Sr2Ca2Sn3PbTe8 (space group C2/m) / r2SCAN meta-GGA / energy of mixing ΔE_mix (reference states: SrCaSn2Te4 and SrCaPb2Te4, both in space group P2/m) -0.987 meV per atom
SrCaSnPbTe4 (space group P2/m) / DFT-LDA (remark: doubtful: it includes the strain energy of another functional's geometry) / energy of mixing ΔE_mix (reference states: SrCaSn2Te4 and SrCaPb2Te4, both in space group P2/m) -3.009 meV per atom